DFT results

LuSi (Cmcm), 0.2 at.% excess Si by RPBE + transition-state theory with r²SCAN vibrations (remark: the same calculation in r2SCAN missed its lab check on diffusion in compounds; a lower path may exist) -> Arrhenius activation energy at 300 °C of the net-transport (not tracer) diffusivity of Lu (along c) 1.97 eV, log10 of the net-transport (not tracer) diffusivity of Lu in cm²/s at 100 °C (along c) -32.3, log10 of the net-transport (not tracer) diffusivity of Lu in cm²/s at 300 °C (along c) -23.0, log10 of the net-transport (not tracer) diffusivity of Lu in cm²/s at 400 °C (along c) -20.5
cubic Al$_{2}$Lu (#227), Al excess of 0.2 at.% by RPBE + transition-state theory with r²SCAN vibrations (remark: the same calculation in r2SCAN missed its lab check on diffusion in compounds; a lower path may exist) -> Arrhenius activation energy at 300 °C of the net-transport (not tracer) diffusivity of Lu 1.52 eV, log10 of the net-transport (not tracer) diffusivity of Lu in cm²/s at 100 °C -25.0, log10 of the net-transport (not tracer) diffusivity of Lu in cm²/s at 300 °C -17.8, log10 of the net-transport (not tracer) diffusivity of Lu in cm²/s at 400 °C -15.9